r2SCAN+rVV10 predicts that an isolated Ru adatom at the B-type step (triangular microfacet) on Ag(111) (remark: this method missed its lab check on metal adatoms; one such structure, met by chance) has an adsorption energy from the free atom, once it has entered or rearranged the surface of -3.979 eV.
r2SCAN+rVV10 gives an isolated Mo adatom at a close-packed step edge of Al(100) (remark: this method missed its lab check on metal adatoms; a lower site may have been missed; probably depends on the cell's size; functionals disagree on its spin; one such structure, met by chance) an adsorption energy from the free atom, once it has entered or rearranged the surface of -5.189 eV.
r2SCAN+rVV10 gives a single Si adatom on Si(100)-(2×1), with one Cl on each dimer atom (remark: not checked against measurements; a lower site may have been missed; one such structure, met by chance) an adsorption energy from the free atom, once it has entered or rearranged the surface of -2.806 eV.
r2SCAN+rVV10 predicts that a Mo adatom on bare InAs(110) (remark: this method missed its lab check on metal adatoms; functionals disagree on its spin; one such structure, met by chance) has an adsorption energy from the free atom, once it has entered or rearranged the surface of -3.179 eV.
r2SCAN+rVV10 gives a Pd adatom on bare InP(110) (remark: this method missed its lab check on metal adatoms; one such structure, met by chance) an adsorption energy from the free atom, once it has entered or rearranged the surface of -3.889 eV.
PBEsol predicts that an isolated Mo adatom at the B-type step (triangular microfacet) on Pd(111) (remark: the same calculation in r2SCAN+rVV10 missed its lab check on metal adatoms; the program warned about an electronic state; functionals disagree on its spin; one such structure, met by chance) has an adsorption energy from the free atom, once it has entered or rearranged the surface of -7.286 eV.